Tl3SeO4F (space group #140), uniaxially strained by +1.2% along [001] by HSE06@PBE => calculated minimum direct band gap 4.028 eV
GaZnF5 (space group #71) by HSE06 => calculated electronic band gap 6.45 eV
Fe2AlGe (space group I4/mmm) by vdW-DF2 => net magnetization 0.02 μB per atom
H4GeNBr3 (space group #146) by SevenNet-0+D3(BJ) (machine-learned potential) => Hill shear modulus 3.50 GPa, Hill-averaged Young's modulus 9.63 GPa, elastic tensor component C11 22.94 GPa, elastic tensor component C12 14.28 GPa, elastic tensor component C13 7.97 GPa, elastic tensor component C33 14.62 GPa
MnPdPtFe (space group #119) by PBEsol (remark: not the ground state) => heat of formation -0.11 eV per atom
Mg4Cd2Se3Te3 (space group #156) by r²SCAN => average volume per atom 30.5 A^3/atom
Rh4ZrHf5 (space group #123) by r²SCAN => electronic density of states near the Fermi level (within about 0.2 eV) 0.725 states/eV per atom
Ca2MgSbBi (space group Cmc21) by r²SCAN (remark: without LO-TO splitting) => highest phonon wavenumber at q = 0 (without LO–TO splitting) 258 cm⁻¹
Cs2U2O7 (space group C2/m), +2.25% biaxial strain in the (001) plane, other dimensions held by PBEsol (remark: without LO-TO splitting) => highest phonon wavenumber at q = 0 (without LO–TO splitting) 766 cm⁻¹
ilmenite-type TiZnO3, uniaxially strained by -0.5% along [0001] by r²SCAN => conduction-band effective mass 3.22 mₑ
CoVGe (space group #62), (001) biaxial strain, ε = -0.8% by MACE-MPA-0 (machine-learned potential) => energy relative to the unstrained structure 1.250 meV/atom, mean in-plane stress σ_∥ (positive = tensile) -1.917 GPa
Lu5Se4O (space group I4/mmm) by SevenNet-l3i5 (machine-learned potential) (remark: without LO-TO splitting) => highest phonon wavenumber at q = 0 (without LO–TO splitting) 518 cm⁻¹